Simulation summary

* Ba3HfO5 [P4/mmm]: r2SCAN meta-GGA r2SCAN-calculated ε_inf 4.01